Simulation summary

We ran r2SCAN+rVV10 on an O atom (in CO2; bonded to C; accepting 2 H bonds from O) of reacted CO2 (turned into CHO3 (with OH from the slab, on Al)) on a-Al<sub>2</sub>O<sub>3</sub> with OH coverage of 7.2 nm⁻² (surface coverage 0.90 nm⁻²) (remark: one small patch, and a learned potential made the glass; the surface is metastable, as it has a lower form; other products may be lower) and found that its bond length O-C is 1.24 Å, its shortest hydrogen-bond length from H to its acceptor (accepted from O) is 1.58 Å and its height above the adsorbate-free surface's top heavy atom is 0.3 Å.

We ran r2SCAN-D4//PBE0-D3(BJ) on the gas-phase reaction Cu2I2 → 2 CuI (remark: not checked against measurements) and found that its dissociation enthalpy at 298 K is 247.0 kJ/mol.

When w-GaN:B with B at 8.33% of cation sites (ε = 0% (biaxial), (0001) film, Ga<sub>44</sub>B<sub>4</sub>N<sub>48</sub> SQS supercell, collective wurtzite-to-wurtzite inversion via the layered-hexagonal geometry) is calculated with DFT (LDA) (remark: not checked against measurements), the switching barrier is 497.8 meV per formula unit and the energy of the reversed state relative to the start, with the dopants left in place is 0.0 meV per formula unit.

When a free pair of neutral nitrogen and iodine atoms (lowest-lying state found, measured from the free-atom dissociation limit) is calculated with scalar-relativistic r2SCAN (remark: not checked against measurements), the interaction energy (0.5 Å apart) is 779.5 eV, the interaction energy (0.6 Å apart) is 443.9 eV, the interaction energy (0.7 Å apart) is 266.7 eV, the interaction energy (0.8 Å apart) is 169.0 eV, the interaction energy (0.9 Å apart) is 110.0 eV and the interaction energy (1 Å apart) is 69.43 eV.